DFT results

SrZnO2 (space group Pnma), (001) surface | the study of adsorption in HSE06+D4 (starting from r2SCAN's structures) | adsorption energy of F by HSE06+D4: 0.248 eV
Ca₂Zn₃Ga₅ (space group Ibam) | r2SCAN+rVV10 | net moment: 0.00 μB/atom